Task: estimate the HSE06 result for the complex formed by a substitutional N impurity and a substitutional Al impurity (N_Si–Al_Si) in diamond cubic Si in Fd-3m (charge -1, spin 1/2, about Cs symmetry, nucleus: Si with 3 Si at 2.33 Å, with the most spin) (remark: the isotropic part lacks core polarization).
Answer: smallest-magnitude principal value of the ²⁹Si hyperfine tensor -210 MHz, ²⁹Si principal hyperfine coupling constant (intermediate in magnitude) -211 MHz and largest-magnitude principal value of the ²⁹Si hyperfine tensor -386 MHz

Task: estimate the HSE06 result for the complex formed by a Si monovacancy and a F substitutional on C (V_Si–F_C) in 4H-SiC (4H polytype, charge 0, spin 1/2, on the hexagonal site of C and the quasi-cubic site of Si, about C1 symmetry, nucleus: Si with 4 C at 1.83 to 1.90 Å, 1.83 Å from the atom with the most spin, the 3rd highest in isotropic coupling's size of 3 such) (remark: the isotropic part lacks core polarization).
Answer: smallest-magnitude principal value of the ²⁹Si hyperfine tensor 26.0 MHz, ²⁹Si principal hyperfine coupling constant (intermediate in magnitude) 28.9 MHz and largest-magnitude principal value of the ²⁹Si hyperfine tensor 31.0 MHz

Q: What does HSE06 give for the complex formed by interstitial F and a B substitutional on Si (F_i–B_Si) in low quartz (SiO2) (charge -1, spin 1/2, about C1 symmetry, nucleus: Si with 5 O at 1.64 to 1.84 Å, 1.84 Å from the atom with the most spin) (remark: the isotropic part lacks core polarization)?
A: The smallest-magnitude principal value of the ²⁹Si hyperfine tensor is 51.4 MHz, the ²⁹Si principal hyperfine coupling constant (intermediate in magnitude) is 57.0 MHz and the largest-magnitude principal value of the ²⁹Si hyperfine tensor is 58.2 MHz.

Q: What does HSE06 give for an Au substitutional on Si (Au_Si) in β-Si3N4 (charge -2, spin 1/2, about C1 symmetry, nucleus: Si with 4 N at 1.65 to 1.75 Å, 3.17 Å from the atom with the most spin) (remark: the isotropic part lacks core polarization)?
A: The smallest-magnitude principal value of the ²⁹Si hyperfine tensor is 2.68 MHz, the ²⁹Si principal hyperfine coupling constant (intermediate in magnitude) is 4.20 MHz and the largest-magnitude principal value of the ²⁹Si hyperfine tensor is 4.92 MHz.